## orthorhombic Ta3VN3 (Fmm2, orthorhombic)
PBEsol results
average DOS within approximately ±0.4 eV of the Fermi level: 0.495 states/eV per atom
energy of mixing ΔE_mix (reference states: V4N3 and Ta4N3, both in space group I4/mmm): 17.35 meV atom⁻¹